Simulation summary

wurtzite aluminum nitride, Ga-S pair (Ga(Al)–S(N)), charge 0, spin 1/2, about Cs symmetry, nucleus: S with 3 Al at 2.21 to 2.25 Å and 1 Ga at 2.36 Å, part of the defect, 2.36 Å from the atom with the most spin; HSE06; e²Qq/h of ³³S: -0.29 MHz; N↑ − N↓ in the atom's Voronoi cell: -0.002 electrons; integrated p spin density inside the atomic PAW sphere: -0.001 electrons
4H-silicon carbide, S-C pair (S(C)–C(i)), 4H polytype, charge +1, spin 1/2, on the hexagonal site of C, about C1 symmetry, nucleus: S with 4 Si at 2.14 to 2.20 Å, part of the defect, 2.68 Å from the atom with the most spin; PBEsol on HSE06 geometries; e²Qq/h of ³³S: 4.62 MHz; N↑ − N↓ in the atom's Voronoi cell: 0.024 electrons